Sb₂Te₃, knocked-on tellurium atom, tetradymite structure, PKA bonded to 6 Sb, 140-atom supercell at 0 K, r2SCAN+rVV10 lattice constants, recoil direction [-0.35 1 -0.65 0.03], 36° off the nearest bond direction, impact parameter 0.9 Å to the Te atom 4.2 Å ahead by r²SCAN molecular dynamics (remark: not checked against measurements; from the kinematics of one head-on collision with a free atom) → minimum Xe ion energy to give the threshold recoil (for any lasting damage) 10.4 eV, minimum electron energy to give the threshold recoil (for any lasting damage) 427 keV